Simulation summary

the reaction Al(CH3CH(CH2)CH3)2* + Ti(N(CH3)2)2Cl2* → Al(CH3CH(CH2)CH3)2Cl* + Ti(N(CH3)2)2Cl* on Al-terminated γ-TiAl(110) by optB88-vdW//rev-vdW-DF2 (remark: the same calculation in rev-vdW-DF2 missed its lab check) -> activation barrier from the separately adsorbed reactants 0.50 eV